DFT results

## Sn2ZnBeAs4 (#82), (101) facet
DFT-r2SCAN results
remark: may be polar
surface energy per unit area: 0.8 J m⁻²

## Ba4SrO4 (I4/m), (112) surface
DFT-r2SCAN results
remark: perhaps lowered by a distortion
surface energy per unit area: 0.2 J m⁻²

## B2 MoTa, (111) facet
DFT-r2SCAN results
surface energy per unit area: 3.3 J m⁻²

## NaLiBeF4 (I-4), (110) surface
DFT-r2SCAN results
remark: perhaps lowered by a distortion
surface energy per unit area: 0.5 J m⁻²

## NiFe3 (#166), (13-41) facet
DFT-r2SCAN results
surface energy per unit area: 2.6 J m⁻²

## NiAs-type PtBi (P63/mmc), (10-10) surface
DFT-r2SCAN results
surface energy per unit area: 0.6 J m⁻²

## Pt2HgCd (I4/mmm), (112) surface
DFT-r2SCAN results
surface energy per unit area: 1.0 J m⁻²

## Zr8Re (R-3), (2-1-13) surface
DFT-r2SCAN results
surface energy per unit area: 1.7 J m⁻²

## Mg3Y3N5 (#194), (10-17) facet
DFT-r2SCAN results
remark: may be polar
surface energy per unit area: 2.0 J m⁻²

## Bi3YTe6 (#166), (0001) facet
r2SCAN+rVV10 results
surface energy per unit area: 0.1 J m⁻²

## Cu2Ta4O11 (Cc), (20-1) surface
r2SCAN+U results
remark: perhaps lowered by a distortion
surface energy per unit area: 1.0 J m⁻²

## KAu8Ga14 (P-3m1), (0001) surface, another cut
r2SCAN+rVV10 results
surface energy per unit area: 0.7 J m⁻²

## Al4CuLi (#123), (100) facet
DFT-r2SCAN results
surface energy per unit area: 1.1 J m⁻²

## TiAlSrNaO5 (#5), (1-10) facet, alternative termination
DFT-r2SCAN results
remark: may be polar
surface energy per unit area: 1.4 J m⁻²

## GaNiLi (#164), (0001) facet, nonmagnetic calculation
DFT-r2SCAN results
surface energy per unit area: 1.1 J m⁻²

## orthorhombic magnesium tin nitride, (010) facet
DFT-r2SCAN results
surface energy per unit area: 1.8 J m⁻²

## PtCoSi (#62), (101) facet
DFT-r2SCAN results
surface energy per unit area: 1.7 J m⁻²

## SnGaInBeAs4 (#82), (211) facet
DFT-r2SCAN results
surface energy per unit area: 0.8 J m⁻²

## Sn4Pt4HfLu3 (#189), (10-12) facet
DFT-r2SCAN results
surface energy per unit area: 1.3 J m⁻²

## Pd3Ca2Li (#166), (10-11) facet
DFT-r2SCAN results
surface energy per unit area: 1.0 J m⁻²

## ferroelectric LiTaO3 (R3c), (02-21) surface
DFT-r2SCAN results
surface energy per unit area: 1.4 J m⁻²

## ordered Hf0.25Zr0.75N (#156), (01-11) facet
DFT-r2SCAN results
surface energy per unit area: 2.1 J m⁻²

## ordered Sr0.5Ca0.5Ga2 (#191), (0001) facet
DFT-r2SCAN results
surface energy per unit area: 1.0 J m⁻²

## BiRbCs2Te3 (#198), (110) facet
r2SCAN+rVV10 results
surface energy per unit area: 0.2 J m⁻²

## DyCsSb2Te5 (#62), (101) facet
r2SCAN+rVV10 results
surface energy per unit area: 0.4 J m⁻²

## ordered In0.5Ga0.5S (#62), (001) facet
r2SCAN+rVV10 results
surface energy per unit area: 0.6 J m⁻²

## Li3MgGeP3 (Cc), (001) surface
DFT-r2SCAN results
remark: may be polar
surface energy per unit area: 0.8 J m⁻²

## AlScMg12Li2O16 (#166), (21-34) facet
r2SCAN+rVV10 results
surface energy per unit area: 1.9 J m⁻²

## Ca2AlSbO6 (P21/c), (11-2) surface
DFT-r2SCAN results
surface energy per unit area: 1.6 J m⁻²

## ordered In0.25Ga0.75S (#156), (10-17) facet
r2SCAN+rVV10 results
remark: may be polar
surface energy per unit area: 0.8 J m⁻²

## ordered TiGe0.25Si0.75 (#11), (014) facet
DFT-r2SCAN results
surface energy per unit area: 1.5 J m⁻²

## PdBi4Te3 (#160), (0001) facet
r2SCAN+rVV10 results
surface energy per unit area: 0.3 J m⁻²